Task: estimate the r2SCAN result for ZrTiNi (space group P4/nmm).
Answer: electronic density of states near the Fermi level (within about 0.2 eV) 1.027 states/eV per atom

Task: estimate the r2SCAN result for Ga6N2PAs3 (space group P3m1).
Answer: ΔH_f -0.24 eV atom⁻¹

Task: estimate the HSE06 result for Zn4S3Se (space group I4/mmm).
Answer: V/N 17.0 Å^3/atom

Task: estimate the PBEsol result for Sr4Pt (space group P2/m).
Answer: theoretical band gap 0.00 eV

Task: estimate the PBEsol result for V4Nb3 (space group I4/mmm).
Answer: bulk modulus 186 GPa

Q: What does PET-OMAD-S (machine-learned potential) give for Ti2TaAl5 (space group I4/mmm)?
A: The arithmetic mean of the Voigt and Reuss shear moduli is 70.51 GPa, the polycrystalline Young's modulus (Hill) is 176.4 GPa, the c11 is 180.5 GPa, the c12 is 86.14 GPa, the c13 is 84.48 GPa and the c33 is 193.0 GPa.

Q: What does mBEEF give for GaBAs2 (space group R3m) (+1% biaxial strain in the (10-10) plane)?
A: The strain energy E_s is 4.048 meV per atom and the average in-plane stress (σ_xx + σ_yy)/2 (tensile > 0) is 2.281 GPa.

Q: What does r2SCAN give for Hg5MgS4Te2 (space group P3m1)?
A: The arithmetic mean of the Voigt and Reuss shear moduli is 14.00 GPa, the polycrystalline Young's modulus (Hill) is 38.39 GPa, the c11 is 68.71 GPa, the c12 is 41.63 GPa, the c13 is 36.25 GPa and the c33 is 81.42 GPa.

Task: estimate the r2SCAN result for Ti4RuCu3 (space group P4mm).
Answer: V/N 14.3 Å^3/atom

Q: What does WC give for CaMgLa2 (space group Fm-3m)?
A: The electronic density of states near the Fermi level (within about 0.2 eV) is 0.973 states/eV per atom and the Fermi velocity averaged over the Fermi surface is 3.533 10⁵ m/s.

Q: What does r2SCAN give for YP5 (space group P21/m) (-1.6% uniaxial strain along [010])?
A: The theoretical minimum direct band gap is 0.993 eV.

Task: estimate the HSE06+D3 result for SnCl3 (space group R-3).
Answer: crystal density 2.499 g/cm³, average nearest-neighbor distance 2.304 Å, lattice constant a 6.680 Å, c lattice constant 23.22 Å and avg. NN distance at the Sn site (3 neighbors) 2.304 Å